r2SCAN meta-GGA run on Co2Sb3 (space group R-3c) (remark: metallic, and in good metals electrons carry most of the heat) finished: K/μ = 1.93, compressional wave velocity = 4.73 km/s, transverse wave speed cT = 2.62 km/s, average speed of sound = 2.92 km/s, Debye temperature θD = 325 K, minimal lattice thermal conductivity (k_min) = 0.78 W/mK
r2SCAN meta-GGA run on ScCu6Zn6 (space group Immm) (remark: metallic, and in good metals electrons carry most of the heat) finished: K/μ = 2.78, compressional wave velocity = 4.82 km/s, transverse wave speed cT = 2.38 km/s, average speed of sound = 2.67 km/s, Debye temperature θD = 334 K, minimal lattice thermal conductivity (k_min) = 0.94 W/mK
r2SCAN+rVV10 run on C16H8Cl2Cu2N4O2 (space group P-1) finished: K/μ = 2.81, compressional wave velocity = 3.78 km/s, transverse wave speed cT = 1.86 km/s, average speed of sound = 2.08 km/s, Debye temperature θD = 286 K, minimal lattice thermal conductivity (k_min) = 0.88 W/mK
r2SCAN meta-GGA run on In8CoY2 (space group P4/mmm) (remark: metallic, and in good metals electrons carry most of the heat) finished: K/μ = 1.84, compressional wave velocity = 3.85 km/s, transverse wave speed cT = 2.16 km/s, average speed of sound = 2.41 km/s, Debye temperature θD = 252 K, minimal lattice thermal conductivity (k_min) = 0.56 W/mK
r2SCAN meta-GGA run on NiVB (space group Cmcm) (remark: metallic, and in good metals electrons carry most of the heat) finished: K/μ = 1.60, compressional wave velocity = 8.25 km/s, transverse wave speed cT = 4.82 km/s, average speed of sound = 5.34 km/s, Debye temperature θD = 752 K, minimal lattice thermal conductivity (k_min) = 2.2 W/mK
r2SCAN meta-GGA run on RhRuCr4 (space group F-43m) (remark: metallic, and in good metals electrons carry most of the heat) finished: K/μ = 2.00, compressional wave velocity = 6.77 km/s, transverse wave speed cT = 3.71 km/s, average speed of sound = 4.13 km/s, Debye temperature θD = 536 K, minimal lattice thermal conductivity (k_min) = 1.5 W/mK
r2SCAN meta-GGA run on PtCoCa2N (space group P4/mmm) (remark: metallic, and in good metals electrons carry most of the heat) finished: K/μ = 1.86, compressional wave velocity = 4.86 km/s, transverse wave speed cT = 2.72 km/s, average speed of sound = 3.03 km/s, Debye temperature θD = 347 K, minimal lattice thermal conductivity (k_min) = 0.85 W/mK
r2SCAN+rVV10 run on C14H8Cl2 (space group P-1) finished: K/μ = 2.39, compressional wave velocity = 3.50 km/s, transverse wave speed cT = 1.82 km/s, average speed of sound = 2.03 km/s, Debye temperature θD = 277 K, minimal lattice thermal conductivity (k_min) = 0.83 W/mK